Computed values

1. Hf₄VMoN₄ (Cm, #8): r²SCAN avg. NN distance at the Mo site (3 neighbors) 2.125 Å
2. TaNb4MoC3 (Cm): r²SCAN avg. NN distance at the Mo site (3 neighbors) 2.139 Å